Computed values

crystal  space group  system  method  remark  result
o-HfO2  Pca21, orthorhombic  Sr_Hf–V_O pair, charge +1, spin 1/2, on the O site with 3 Hf at a mean 2.10 Å, about C1 symmetry, nucleus: O with 3 Hf at 2.07 to 2.81 Å, 1 O at 2.19 Å and 1 Sr at 2.67 Å, with the most spin  PBEsol on HSE06 geometries  this charge is never the stable one; the electron may be partly the host's own  a_iso(¹⁷O) -32.7 MHz; uniaxial hyperfine constant b of the oxygen-17 nucleus (A∥ = a + 2b) -66.9 MHz; eQV_zz/h at the ¹⁷O nucleus -7.02 MHz; Voronoi spin population of the atom 0.438 electrons
(0001) face of low quartz (α-SiO2), terminated by geminal silanols at 9.7 per nm²  -  C atom (in a molecule with no bond to the surface; bonded to 3 H and C) of intact adsorbed acetic acid, coverage 0.70 per nm²  r2SCAN ΔSCF on r2SCAN+rVV10 geometries  not checked against measurements  C 1s BE shift (reference: C attached to C and 3 H in AcOH vapor) 0.11 eV; initial-state C 1s binding energy shift with respect to C bound to 3 H and another C in gaseous AcOH 0.84 eV; ΔBE_final-state(C 1s) vs. C bonded to 3 H and C in AcOH(g) -0.73 eV
vapor-phase ligand metathesis of IrF6 with Ga(CH3)3 giving Ir(CH3)F5 and Ga(CH3)2F  -  -  r2SCAN-D4//ωB97X-D3(BJ)  not checked against measurements; DFT didn't confirm the whole path; strong spin-orbit coupling is left out  transition-state enthalpy (298 K, quartet, step 2 of 2) relative to infinitely separated reactants -74.4 kJ mol⁻¹
regular near-interface Ge–Ge bond in GeO2/Ge(001) model 2  -  0.0 Å into the Ge from interface 1, total charge 0, reaction: Ge-Ge + H2O → Ge-OH + H-Ge  DFT (r2SCAN)  one path at one site in one model; the bonds that change differ from those named; not checked against measurements  energy of the initial state with respect to the neutral site plus free H2O -0.23 eV; transition-state energy relative to the isolated neutral site and gas-phase H2O 1.51 eV; ΔEFS vs. neutral site + H2O(g) 0.51 eV
clean Al(111)  -  band of the symmetric C-H stretch of CH3 bonded to Si (2 modes per cell) at the reacting site after the step SiMe3* → SiMe2* + Me* (earlier: SiMe3(NMe2) dissociates at its bond to NMe2), 1.1 nm² cell  DFT-PBEsol  such values missed their lab check in r2SCAN+rVV10; the product may have lower forms  intensity-weighted band center in the harmonic approximation 2918 1/cm
m-ZrO2  -  C_O–La_Zr pair, charge 0, spin 1/2, on the O site with 4 Zr at a mean 2.21 Å, about C1 symmetry, nucleus: Zr with 6 O at 2.02 to 2.39 Å and 1 C at 2.15 Å, 2.15 Å from the atom with the most spin  hybrid DFT (HSE06)  the isotropic part lacks core polarization  Zr-91 spin-dipolar hyperfine constant A_dip (A∥ = A_iso + 2A_dip) -1.34 MHz
reaction Ni(CO)* → Ni* + CO* on Ni-terminated δ-Ni2Si(100) (axes b < a < c) precovered with 15.3 Si per nm²  -  1.05 nm² cell  harmonic transition-state theory on optB88-vdW//rev-vdW-DF2  the same calculation in rev-vdW-DF2 missed its lab check on clean surfaces' barriers; the surface itself rearranges; the barrier may be far too high, as the path may not begin at the reactant's lowest pose  log10 of the reverse rate coefficient in s⁻¹ per surface site at 300 °C, for unit coverages of the reacting species 11.3
a-InZnO (In:Zn = 5:1)  -  In atom (neighbours O at 2.06, 2.14, 2.18 and 2.24 Å; nearest metal In at 3.29 Å; 1.95 Å from the defect) with the most spin in its sphere at an O vacancy with one H 2.5 Å away (charge 0; as H on metal; the missing O was bonded to 3 In and 1 Zn; the metals nearest to the vacant site are In at 2.0 Å, In at 2.4 Å, In at 2.5 Å, In at 2.5 Å and Zn at 3.7 Å)  HSE06 on r2SCAN geometries  a learned potential made the glass; it may ionize in a larger cell; this form is never the stable one in HSE06  spin-up minus spin-down s-electron count in the atomic PAW sphere 0.128 electrons; p-electron spin moment of the atom within its PAW sphere 0.081 electrons; atomic d spin population ρd within the PAW radius 0.006 electrons
Br-adsorbed Ru(10-10) (θ = 13.1 Br/nm², initially adsorbate-free surface)  -  removal of one surface atom as RuBr4(g), 0.92 nm² cell  rev-vdW-DF2//r2SCAN+rVV10  not checked against measurements; a rebuilt layer, which a real surface needn't reach; an upper bound; its electronic state is in doubt; r2SCAN+rVV10's magnetism here may be an artefact  removal energy at the easiest site found, with any ligands taken from the surface 0.32 eV
a-GaZnO (Ga:Zn = 1:5)  -  O atom (bonded to 1 Ga and 3 Zn; to 1 Ga and 2 Zn without the defect; 3.03 Å from the defect) at an O vacancy with one H 2.5 Å away (charge -1; as H on metal; the missing O was bonded to 1 Ga and 3 Zn; the metals nearest to the vacant site are Ga at 1.6 Å, Zn at 1.6 Å, Zn at 1.7 Å, Zn at 2.5 Å and Ga at 3.2 Å)  DFT (r2SCAN)  not checked against measurements; a learned potential made the glass; metals trap two of the electrons, and in HSE06 such forms are almost never as stable as charge +1; without the cell's charged background, about 0.2 eV higher per unit of positive charge; with the core hole its sign may differ  initial-state chemical shift of the O 1s binding energy from its mean in the defect-free film 0.43 eV; initial-state O 1s core-level shift (CLS) from the same atom's binding energy in the pristine structure 0.36 eV
hexagonal GaN  -  Mn_Ga–N_i pair, charge 0, spin 5/2, about C1 symmetry, nucleus: Ga with 4 N at 1.91 to 1.96 Å, 3.38 Å from the atom with the most spin  r2SCAN on HSE06 geometries  a state with opposed spins is lower; not HSE06's ground state; the isotropic part lacks core polarization; in a test radical the isotropic part was over 25% off the all-electron value  ⁶⁹Ga isotropic hyperfine coupling 40.1 MHz; dipolar hyperfine coupling T(⁶⁹Ga) (A∥ = A_iso + 2T) 4.72 MHz
reaction SiH3Cl* → SiH2Cl* + H* on Si-terminated tetragonal MoSi2(112) precovered with 3.6 (Cp) per nm²  -  1.65 nm² cell  harmonic transition-state theory on rev-vdW-DF2  this method missed its lab check on clean surfaces' barriers; the layer rearranges into a higher form than its reference, and a lower one may exist; the search may have missed a lower arrangement of the layer  log10 k_fwd (s⁻¹) at 200 °C 3.0; log10 k_fwd (s⁻¹) at 300 °C 4.5; log10 k_fwd (s⁻¹) at 400 °C 5.6; log10 of the reverse rate coefficient in s⁻¹ per surface site at 300 °C, for unit coverages of the reacting species 5.6; log10 of the reactive uptake coefficient at 300 °C, excluding site blocking by the layer -8.9
model 2 of the amorphous SiO2/amorphous InGaZnO4 heterostructure  -  Si atom (bonded to 3 O at 1.61 to 1.62 Å and 1 N at 1.69 Å; bonded to the added N; 5.2 Å into the amorphous SiO2 from the other interface) at an O vacancy with added NH (charge 0; 6.3 Å into the amorphous SiO2 from the interface) in a stack  hybrid DFT (HSE06)  one small model of the interface  q_Si (IAO, ground state) 1.78 e
bare Si(100)-p(2×2) with asymmetric dimers  -  reaction H2O → OH* + H* (dissociative adsorption), 1.18 nm² cell  r2SCAN+rVV10  its k-points omit Γ, so the gap may be too wide  top of the slab's occupied states referenced to vacuum before the step -5.35 eV; slab LUMO energy relative to vacuum before the reaction step -4.91 eV
a-GaZnO (Ga:Zn = 2:1)  -  O atom (bonded to 3 Ga; to 2 Ga and 1 Zn without the defect; 1.76 Å from the defect) at an O vacancy (charge +2; the missing O was bonded to 3 Ga; nearest metals Ga at 1.9 Å, Ga at 1.9 Å, Ga at 2.1 Å, Ga at 3.2 Å and Zn at 3.5 Å)  LAK on r2SCAN geometries  such values missed their lab check; a learned potential made the glass; includes a lasting rearrangement of the glass  C_Q(¹⁷O) 4.88 MHz
vapor-phase ligand metathesis of SiH3N(CH3)2 with SnCl4 giving SiH2ClN(CH3)2 and SnHCl3  -  -  transition-state theory with Eckart tunneling on CCSD(T)//ωB97X-D3(BJ)  not checked against measurements; its basis overbinds saddles with such heavy atoms, so the barrier is probably too low  base-10 logarithm of the limiting high-pressure rate constant k∞ in cm³ molecule⁻¹ s⁻¹ at 100 °C -27.9; base-10 logarithm of the limiting high-pressure rate constant k∞ in cm³ molecule⁻¹ s⁻¹ at 200 °C -25.1; base-10 logarithm of the limiting high-pressure rate constant k∞ in cm³ molecule⁻¹ s⁻¹ at 300 °C -23.4; base-10 logarithm of the limiting high-pressure rate constant k∞ in cm³ molecule⁻¹ s⁻¹ at 400 °C -22.1
2H-MoS2  -  C_S–P_S pair, 2H polytype, at the measured lattice, charge -1, C3v symmetry, local vibrational mode: the highest of 2, 2-fold degenerate  hybrid DFT (HSE06)  -  ν_harm 718 1/cm
SiGe (F-43m) with O on 6.25% of the Ge sites (1.5×10²¹ cm⁻³)  -  ordered alloy, periodic array of neutral dopants, at the undoped r2SCAN lattice, site symmetry mm2, no spin-orbit coupling  HSE06 on r2SCAN geometries  not checked against measurements; the host is distorted throughout the cell  EC(doped) − EC(undoped) with the host cores aligned -0.036 eV; fraction of spectral weight preserved at the conduction band edge 84 %; O-projected weight of the conduction-band edge 2.9 %
reaction WO2Cl2* + Si* → WO2Cl* + SiCl* on Si-terminated tetragonal WSi2(112) precovered with 12.9 O per nm²  -  1.24 nm² cell  RPBE//rev-vdW-DF2  this method puts whole depositions too far uphill; the surface itself rearranges; an adsorbed state may be short-lived; it may split as it lands; the layer rearranges into a higher form than its reference, and a lower one may exist; may include a further rebuilding of the surface  ΔE_rxn (species adsorbed separately) 0.12 eV
bixbyite In2O3  Ia-3, cubic  N_O defect, charge -1, no free-carrier scattering, 1e20 defects/cm³  HSE06 (partly with r2SCAN force constants) + T-matrix and Boltzmann transport  the same calculation in r2SCAN missed its lab check on dopants that give free carriers; the defect's scattering is probably a little low  mode-averaged phonon-defect scattering rate at ν = 0.5 THz 0.0034 ns⁻¹; mode-averaged phonon-defect scattering rate at ν = 1 THz 0.053 ns⁻¹; mode-averaged phonon-defect scattering rate at ν = 1.5 THz 0.28 ns⁻¹; mode-averaged phonon-defect scattering rate at ν = 2 THz 0.97 ns⁻¹; mode-averaged phonon-defect scattering rate at ν = 3 THz 6.4 ns⁻¹; mode-averaged phonon-defect scattering rate at ν = 4 THz 13 ns⁻¹
clean Cu2O(111) surface  -  O atom (in C13H17HfO; bonded to C and Hf) of reacted Hf(MeCp)2Me(OMe) (split into C13H17HfO (on O) and CH3 (on Cu)), coverage 0.81 per nm²  r2SCAN on r2SCAN+rVV10 geometries  another termination may be more stable; the surface is metastable, as it has a lower form; includes a rearrangement of the slab; other products may be lower; less sure, as electrons probably drifted into a level that the hole pulls down  QTAIM charge of O in the presence of the core hole, including the hole's charge -0.73 e; number of electrons gained by the adsorbate on core-hole formation from Bader analysis, which overestimates the charge transfer 0.18
single palladium adatom at an A-type step, with its square microfacet, on Hf(0001)  -  -  RPBE  the same calculation in r2SCAN+rVV10 missed its lab check on metal adatoms; the slab's magnetism may be an artefact  E_ads(step foot) relative to the gas-phase atom (negative = exothermic) -4.863 eV
Al3Cu2  P-3m1, trigonal  freestanding 1.14-nm-thick (10-10)-oriented thin film, 10 atomic layers, both faces Al-terminated  DFT (r2SCAN)  this method missed its lab check on elements' work functions  WF 4.47 eV
non-crystalline In–Ga–Zn oxide with [In]:[Ga]:[Zn] = 5:1:6  -  O atom (neighbours Zn at 1.93 Å (which has 4 O), Zn at 1.94 Å (4 O), Ga at 2.02 Å (5 O), In at 2.25 Å (6 O)), defect-free, quenched sample 6, 1 eV broadening, energy scale calibrated to ZnO's measured peak  r2SCAN with half a core hole  such values missed their lab check; a learned potential made the glass  onset energy of the oxygen K-edge NEXAFS spectrum at the 0.25 Mb level 532.13 eV; E_centroid (O K-edge XAS, 528–548 eV) 538.92 eV; oxygen K-edge absorption peak energy (1st of 2 peaks) 537.3 eV; O K-edge absorption peak energy (2nd of 2 peaks) 539.5 eV